Task: estimate the ωB97M(2) with measured sublimation enthalpies result for the reaction Ru(PhEt)(chd)(g) + 5 CH3CH(CH3)OH(g) → Ru(s) + 5 CH3C(CH3)O(g) + 7 C2H4(g) (PhEt: ethylbenzene, chd: 1,3-cyclohexadiene) (remark: the same calculation in ωB97M-V missed its lab check).
Answer: reaction enthalpy at 298 K 5.38 eV

Q: What does ωB97M-V with measured sublimation enthalpies give for the reaction IrH(PF3)4(g) + 9/2 H2O2(g) → Ir(s) + 4 POF3(g) + 5 H2O(g) (remark: this method missed its lab check)?
A: The reaction enthalpy at 298 K is -15.37 eV.